First-principles data

[rev-vdW-DF2] AlH3 adsorbed on the Mo (110) facet (remark: some starts fell apart, so it may be short-lived): smallest bond length between Al of the adsorbate and Mo of the surface = 2.68 Å, smallest bond length between H of the adsorbate and Mo of the surface = 1.82 Å, r_max(Al–H), adsorbate-internal bonds = 1.85 Å